Calculated properties

compound, case, theory, remark, total cross section for ionization by electron impact at 12 eV [Å²], total cross section for ionization by electron impact at 15 eV [Å²], total cross section for ionization by electron impact at 20 eV [Å²], total cross section for ionization by electron impact at 30 eV [Å²], total cross section for ionization by electron impact at 50 eV [Å²], total cross section for ionization by electron impact at 70 eV [Å²]
gaseous WCl5(NCO), name: pentachloro(isocyanato)tungsten, binary-encounter-Bethe (BEB) theory on G0W0 levels//ωB97X-D3(BJ), not checked against measurements, 0.379, 3.43, 9.66, 18.1, 24.9, 26.3
gaseous PH(CF3), name: hydrido(trifluoromethyl)phosphorus, binary-encounter-Bethe (BEB) theory on G0W0 levels//ωB97X-D3(BJ), not checked against measurements, 0.133, 0.673, 2.02, 4.68, 7.30, 8.23
gaseous SnCl3(OtBu), name: (tert-butoxo)trichlorotin, binary-encounter-Bethe (BEB) theory on G0W0 levels//ωB97X-D3(BJ), not checked against measurements, 0.163, 2.79, 8.97, 17.7, 24.7, 26.1
gaseous ZnCl2(OH2), name: aquadichlorozinc, binary-encounter-Bethe (BEB) theory on G0W0 levels//ωB97X-D3(BJ), not checked against measurements, 0.262, 1.85, 4.41, 8.09, 11.2, 12.0
gaseous Ta(NEt)Cl3, name: trichloro(ethylimido)tantalum, binary-encounter-Bethe (BEB) theory on G0W0 levels//ωB97X-D3(BJ), not checked against measurements, 0.452, 3.03, 8.48, 15.8, 21.4, 22.4
gaseous ZrCl3(hfac), name: trichloro(hexafluoroacetylacetonato)zirconium, binary-encounter-Bethe (BEB) theory on G0W0 levels//ωB97X-D3(BJ), not checked against measurements, 0.185, 2.68, 8.16, 17.7, 27.1, 30.2